Computed values

DFT (PBEsol) predicts that Ir3Au in I4/mmm has a volume of 14.7 Å³ per atom. N12 predicts that MgCuGaTe3 in Cm has a volume of 29.0 Å³ per atom. DFT (PBEsol) predicts that Mg3ZnO4 in Cmmm has a volume of 9.4 Å³ per atom. GAM gives Zr5B4 in R-3m a volume of 15.3 Å³ per atom.